Simulation summary

Crystal; Case; Theory; Remark; avg. energy of the Sc d level in the CB (vs. VBM) [eV]; E_bottom(Sc d level in CB) − EV [eV]; Upper limit of the conduction-band Sc d level above the valence band maximum (VBM) [eV]; Sc d-level filling in the conduction band [%]; Sc weight (Sc d level in CB) [%]
heavily doped InP (F-43m) with 1.56% substitution of In by Sc ([Sc] = 3.1×10²⁰ cm⁻³); periodic dopant array, charge state q = 0, cell fixed to the undoped r2SCAN+rVV10 lattice, no SOC; r2SCAN; not checked against measurements; 2.13; 1.96; 2.61; 0.0; 51